We ran r2SCAN+rVV10 on monoclinic ordered Al0.5Ga1.5Te5 (Cm, No. 8) and found that its mixing enthalpy with respect to Cmc21 Ga2Te5 and Cmc21 Al2Te5 is 1.139 meV/atom. We ran TM on orthorhombic GaAlTe5 (Cmc2_1, No. 36) (remark: doubtful: it includes the strain energy of another functional's geometry) and found that its mixing enthalpy with respect to Cmc21 Ga2Te5 and Cmc21 Al2Te5 is -0.498 meV/atom.